{"formula": "ligand-exchange equilibrium [Ta(O2)2(OH)2(H2O)]⁻ + H2O2 ⇌ [Ta(O2)3(H2O)2]⁻ + H2O in water", "case": "ligand, in any protonation state: peroxide", "xc": "ωB97M-V/SMD//B3LYP-D4 with 12 explicit outer waters", "remark": "not checked against measurements, and ωB97M-V/SMD's mean absolute error on binding constants is 1.8 log units", "log K value for the reaction at 25 °C": 3.2, "standard Gibbs free energy of reaction at 25 °C [kJ/mol]": -18.2}
{"formula": "ligand exchange between [HfF(OH)5]²⁻ and HF in water (yielding [HfF2(OH)4]²⁻ + H2O)", "xc": "ωB97M-V/SMD//B3LYP-D4 with 12 explicit outer waters", "remark": "not checked against measurements, and ωB97M-V/SMD's mean absolute error on binding constants is 1.8 log units", "log K value for the reaction at 25 °C": 7.9, "standard Gibbs free energy of reaction at 25 °C [kJ/mol]": -44.8}
{"formula": "solution equilibrium [Ge(OH)6]^2- + H4SiO4 <=> [Ge(H2SiO4)(OH)4]^2- + 2 H2O with water as the solvent", "case": "ligand, in any protonation state: silicate", "xc": "ωB97M-V/SMD//B3LYP-D4 with 12 explicit outer waters", "remark": "not checked against measurements, and ωB97M-V/SMD's mean absolute error on binding constants is 1.8 log units", "log K value for the reaction at 25 °C": 2.2, "standard Gibbs free energy of reaction at 25 °C [kJ/mol]": -12.8}
{"formula": "formation of [RuF2(OH)2(H2O)2] and H2O from [RuF(OH)3(H2O)2] and HF in aqueous solution", "xc": "r2SCAN-D4/SMD//B3LYP-D4 with 12 explicit outer waters", "remark": "not checked against measurements, and ωB97M-V/SMD's mean absolute error on binding constants is 1.8 log units", "log K value for the reaction at 25 °C": 0.2}
{"formula": "[WO4]2- + C2H5NO2 = [WO3(C2H4NO2)(OH)]2- (aqueous)", "case": "ligand, in any protonation state: glycinate", "xc": "ωB97M-V/SMD//B3LYP-D4 with no outer waters", "remark": "not checked against measurements, and ωB97M-V/SMD's mean absolute error on binding constants is 8.1 log units", "log K value for the reaction at 25 °C": -0.5, "standard Gibbs free energy of reaction at 25 °C [kJ/mol]": 3.0}
{"formula": "the aqueous equilibrium [Si(OH)4] + C6H5NO2 ⇌ [Si(C6H4NO2)(OH)3] + H2O", "case": "ligand, in any protonation state: picolinate", "xc": "ωB97M-V/SMD//B3LYP-D4 with 12 explicit outer waters plus a DLPNO-CCSD(T) correction found without them", "remark": "not checked against measurements, and ωB97M-V/SMD's mean absolute error on binding constants is 1.8 log units", "log K value for the reaction at 25 °C": -4.9}
{"formula": "the aqueous equilibrium [TiO(OH)4]²⁻ + C2H4O2 ⇌ [TiO(C2H3O2)(OH)3(H2O)]²⁻", "case": "ligand, in any protonation state: acetate", "xc": "ωB97M-V/SMD//B3LYP-D4 with no outer waters", "remark": "not checked against measurements, and ωB97M-V/SMD's mean absolute error on binding constants is 8.1 log units", "log K value for the reaction at 25 °C": 4.8, "standard Gibbs free energy of reaction at 25 °C [kJ/mol]": -27.6}
{"formula": "the aqueous equilibrium [MoO3(OH)]⁻ + C2H5NO2 ⇌ [MoO3(C2H4NO2)(H2O)]⁻", "case": "ligand, in any protonation state: glycinate", "xc": "DLPNO-CCSD(T)/CBS//B3LYP-D4 plus ωB97M-V/SMD solvation with no outer waters", "remark": "not checked against measurements, and ωB97M-V/SMD's mean absolute error on binding constants is 8.1 log units", "log K value for the reaction at 25 °C": 0.0}
{"formula": "the aqueous equilibrium [Ti(OH)4(H2O)2] + H4SiO4 ⇌ [Ti(H3SiO4)(OH)3(H2O)2] + H2O", "case": "ligand, in any protonation state: silicate", "xc": "ωB97M-V/C-PCM//B3LYP-D4 with no outer waters", "remark": "not checked against measurements, and ωB97M-V/SMD's mean absolute error on binding constants is 8.1 log units", "log K value for the reaction at 25 °C": 4.3}
{"formula": "the aqueous equilibrium [Hf(OH)6]²⁻ + H2O2 ⇌ [Hf(O2)(OH)4(H2O)]²⁻ + H2O", "case": "ligand, in any protonation state: peroxide", "xc": "PBE0-D3(BJ)/SMD//B3LYP-D4 with no outer waters", "remark": "not checked against measurements, and ωB97M-V/SMD's mean absolute error on binding constants is 8.1 log units", "log K value for the reaction at 25 °C": 3.0}
{"formula": "formation of [Ta(NO2)(OH)4(H2O)] and H2O from [TaO(OH)3(H2O)2] and HNO2 in aqueous solution", "case": "ligand, in any protonation state: nitrite", "xc": "DLPNO-CCSD(T)/CBS//B3LYP-D4 plus ωB97M-V/SMD solvation with no outer waters", "remark": "not checked against measurements, and ωB97M-V/SMD's mean absolute error on binding constants is 8.1 log units", "log K value for the reaction at 25 °C": 0.0}
{"formula": "aqueous conversion of TaO(OH)3(H2O)2, CH3O3S⁻ and H⁺ into Ta(CH3O3S)(OH)4(H2O) plus H2O", "case": "ligand, in any protonation state: methanesulfonate", "xc": "LC-ωPBE-D3(BJ)/SMD//B3LYP-D4 with no outer waters and a literature proton hydration energy", "remark": "not checked against measurements, and ωB97M-V/SMD's mean absolute error on binding constants is 8.1 log units", "log K value for the reaction at 25 °C": 6.7}
{"formula": "ligand exchange between [TiO(OH)4]²⁻ and H3PO4 in water (yielding [Ti(PO4)(OH)3(H2O)]²⁻ + H2O)", "case": "ligand, in any protonation state: phosphate", "xc": "r2SCAN-D4/SMD//B3LYP-D4 with no outer waters", "remark": "not checked against measurements, and ωB97M-V/SMD's mean absolute error on binding constants is 8.1 log units", "log K value for the reaction at 25 °C": 23.1}
{"formula": "the aqueous equilibrium [Hf(OH)2(H2O)6]²⁺ + C2H4O2 ⇌ [Hf(C2H3O2)(OH)(H2O)4]²⁺ + 3 H2O", "case": "ligand, in any protonation state: acetate", "xc": "r2SCAN-D4/SMD//B3LYP-D4 with 12 explicit outer waters", "remark": "not checked against measurements, and ωB97M-V/SMD's mean absolute error on binding constants is 1.8 log units", "log K value for the reaction at 25 °C": 4.2}
{"formula": "ligand-exchange equilibrium [Si(C2O4)(OH)3]⁻ + C2H2O4 ⇌ [Si(C2O4)2(OH)(H2O)]⁻ + H2O in water", "case": "ligand, in any protonation state: oxalate", "xc": "PBE0-D3(BJ)/SMD//B3LYP-D4 with no outer waters", "remark": "not checked against measurements, and ωB97M-V/SMD's mean absolute error on binding constants is 8.1 log units", "log K value for the reaction at 25 °C": 3.2}
{"formula": "the aqueous equilibrium [TaO(OH)3(H2O)2] + C2H8O7P2 ⇌ [Ta(C2H6O7P2)(OH)3(H2O)] + 2 H2O", "case": "ligand, in any protonation state: 1-hydroxyethane-1,1-diphosphonate", "xc": "r2SCAN-D4/SMD//B3LYP-D4 with 12 explicit outer waters", "remark": "not checked against measurements, and ωB97M-V/SMD's mean absolute error on binding constants is 1.8 log units", "log K value for the reaction at 25 °C": 9.7}
{"formula": "ligand-exchange equilibrium [SiF(OH)4]⁻ + HF ⇌ [SiF2(OH)3]⁻ + H2O in water", "xc": "PBE0-D3(BJ)/SMD//B3LYP-D4 with no outer waters", "remark": "not checked against measurements, and ωB97M-V/SMD's mean absolute error on binding constants is 8.1 log units", "log K value for the reaction at 25 °C": 11.3}
{"formula": "formation of [Zr(NH3)(OH)4(H2O)] and H2O from [Zr(OH)4(H2O)2] and NH3 in aqueous solution", "xc": "PBE0-D3(BJ)/SMD//B3LYP-D4 with 12 explicit outer waters", "remark": "not checked against measurements, and ωB97M-V/SMD's mean absolute error on binding constants is 1.8 log units", "log K value for the reaction at 25 °C": 1.8}
{"formula": "aqueous conversion of TaO(OH)3(H2O)2, H2PO2⁻ and H⁺ into Ta(H2PO2)(OH)4(H2O) plus H2O", "case": "ligand, in any protonation state: hypophosphite", "xc": "PBE0-D3(BJ)/SMD//B3LYP-D4 with 12 explicit outer waters", "remark": "not checked against measurements, and ωB97M-V/SMD's mean absolute error on binding constants is 1.8 log units", "log K value for the reaction at 25 °C": 6.0}
{"formula": "the aqueous equilibrium [Si(OH)4] + C3H6O3 ⇌ [Si(C3H5O3)(OH)3] + H2O", "case": "ligand, in any protonation state: L-lactate", "xc": "ωB97M-V/SMD//B3LYP-D4 with no outer waters", "remark": "not checked against measurements, and ωB97M-V/SMD's mean absolute error on binding constants is 8.1 log units", "log K value for the reaction at 25 °C": -2.3, "standard Gibbs free energy of reaction at 25 °C [kJ/mol]": 13.1}
{"formula": "the aqueous equilibrium [Zr(O2)(OH)2(H2O)2] + H2O2 ⇌ [Zr(O2)2(H2O)4]", "case": "ligand, in any protonation state: peroxide", "xc": "ωB97M-V/SMD//B3LYP-D4 with 12 explicit outer waters", "remark": "not checked against measurements, and ωB97M-V/SMD's mean absolute error on binding constants is 1.8 log units", "log K value for the reaction at 25 °C": 12.0, "standard Gibbs free energy of reaction at 25 °C [kJ/mol]": -68.4}
{"formula": "the aqueous equilibrium [VOF2(HF)(H2O)2]⁺ + HF ⇌ [VOF2(HF)2(H2O)]⁺ + H2O", "xc": "DLPNO-CCSD(T)/CBS//B3LYP-D4 plus ωB97M-V/SMD solvation with no outer waters", "remark": "not checked against measurements, and ωB97M-V/SMD's mean absolute error on binding constants is 8.1 log units", "log K value for the reaction at 25 °C": -10.9}
{"formula": "formation of [Hf(C2O4)2(H2O)4] and H2O from [Hf(C2O4)(OH)2(H2O)3] and C2H2O4 in aqueous solution", "case": "ligand, in any protonation state: oxalate", "xc": "ωB97M-V/C-PCM//B3LYP-D4 with no outer waters", "remark": "not checked against measurements, and ωB97M-V/SMD's mean absolute error on binding constants is 8.1 log units", "log K value for the reaction at 25 °C": 7.5}
{"formula": "aqueous equilibrium [WO3(OH)]⁻ + C2H2O4 ⇌ [WO2(C2O4)(OH)(H2O)]⁻", "case": "ligand, in any protonation state: oxalate", "xc": "r2SCAN-D4/SMD//B3LYP-D4 with 12 explicit outer waters", "remark": "not checked against measurements, and ωB97M-V/SMD's mean absolute error on binding constants is 1.8 log units; a structure keeps a stray imaginary mode", "log K value for the reaction at 25 °C": 10.2}
{"formula": "the aqueous equilibrium [VOF(OH)(H2O)3]⁺ + HF ⇌ [VOF2(H2O)3]⁺ + H2O", "xc": "ωB97M-V/SMD//B3LYP-D4 with 12 explicit outer waters", "remark": "not checked against measurements, and ωB97M-V/SMD's mean absolute error on binding constants is 1.8 log units", "log K value for the reaction at 25 °C": 1.6, "standard Gibbs free energy of reaction at 25 °C [kJ/mol]": -9.3}
{"formula": "reaction of [WO2(OH)2(H2O)2] with C6H6O2 in water to give [WO(C6H4O2)(OH)2(H2O)] and 2 H2O", "case": "ligand, in any protonation state: catecholate", "xc": "ωB97M-V/SMD//B3LYP-D4 with no outer waters", "remark": "not checked against measurements, and ωB97M-V/SMD's mean absolute error on binding constants is 8.1 log units", "log K value for the reaction at 25 °C": 3.3, "standard Gibbs free energy of reaction at 25 °C [kJ/mol]": -18.9}
{"formula": "reaction of [Ti(OH)4(H2O)2] with C5H2F6O2 in water to give [Ti(C5HF6O2)(OH)3(H2O)] and 2 H2O", "case": "ligand, in any protonation state: hexafluoroacetylacetonate", "xc": "LC-ωPBE-D3(BJ)/SMD//B3LYP-D4 with no outer waters", "remark": "not checked against measurements, and ωB97M-V/SMD's mean absolute error on binding constants is 8.1 log units", "log K value for the reaction at 25 °C": 11.6}
{"formula": "ligand-exchange equilibrium [Ge(OH)5]⁻ + C2H2O4 ⇌ [Ge(C2O4)(OH)3(H2O)]⁻ + H2O in water", "case": "ligand, in any protonation state: oxalate", "xc": "PBE0-D3(BJ)/SMD//B3LYP-D4 with no outer waters", "remark": "not checked against measurements, and ωB97M-V/SMD's mean absolute error on binding constants is 8.1 log units", "log K value for the reaction at 25 °C": 12.0}
{"formula": "aqueous conversion of NbO(OH)3(H2O)2, HSO4⁻ and H⁺ into Nb(SO4)(OH)3(H2O)2 plus H2O", "case": "ligand, in any protonation state: sulfate", "xc": "PBE0-D3(BJ)/SMD//B3LYP-D4 with no outer waters and a literature proton hydration energy", "remark": "not checked against measurements, and ωB97M-V/SMD's mean absolute error on binding constants is 8.1 log units", "log K value for the reaction at 25 °C": 4.5}
{"formula": "the aqueous equilibrium [Ge(C2O4)(OH)2(H2O)2] + C2H2O4 ⇌ [Ge(C2O4)2(H2O)2] + 2 H2O", "case": "ligand, in any protonation state: oxalate", "xc": "ωB97M-V/SMD//B3LYP-D4 with no outer waters", "remark": "not checked against measurements, and ωB97M-V/SMD's mean absolute error on binding constants is 8.1 log units", "log K value for the reaction at 25 °C": 3.2, "standard Gibbs free energy of reaction at 25 °C [kJ/mol]": -18.2}
{"formula": "the aqueous equilibrium [TaO(OH)3(H2O)2] + NCS⁻ + H⁺ ⇌ [Ta(NCS)(OH)4(H2O)] + H2O", "case": "ligand, in any protonation state: thiocyanate", "xc": "LC-ωPBE-D3(BJ)/SMD//B3LYP-D4 with no outer waters and a literature proton hydration energy", "remark": "not checked against measurements, and ωB97M-V/SMD's mean absolute error on binding constants is 8.1 log units", "log K value for the reaction at 25 °C": 10.0}
{"formula": "the aqueous equilibrium [HfF2(OH)4]²⁻ + HF ⇌ [HfF3(OH)3]²⁻ + H2O", "xc": "LC-ωPBE-D3(BJ)/SMD//B3LYP-D4 with no outer waters", "remark": "not checked against measurements, and ωB97M-V/SMD's mean absolute error on binding constants is 8.1 log units", "log K value for the reaction at 25 °C": 12.7}